Computed values

Ga2AsSb (space group R3m), (11-20) surface, 6.3 Å film
functional: DFT (PBE)
remark: doubtful: it includes the strain energy of another functional's geometry
E_surf: 0.46 J m-2